1. In2Te2S (Cc), temperature: 300, mass of: S, mass: 127.6: Boltzmann equation in r2SCAN+rVV10, with S's mass set to 127.6 average lattice thermal conductivity at 300 K (BTE, r2SCAN) with the atomic mass of one element changed 1.80 W/(m·K), r2SCAN Boltzmann-transport lattice thermal conductivity κl along the best-conducting direction at 300 K after mass substitution on one element 2.29 W/(m·K), lowest directional κL at 300 K (r2SCAN, phonon BTE, mass of one element altered) 1.37 W/(m·K), r2SCAN-BTE phonon thermal conductivity anisotropy factor (highest/lowest direction) at 300 K after changing the atomic mass of one element 1.67, κ_lat (avg., isotopically pure, 300 K, r2SCAN-BTE, mass of one element modified) 1.81 W/(m·K), mean phonon Γ/ω at 300 K (r2SCAN BTE, atomic mass of one species altered) 1.90 %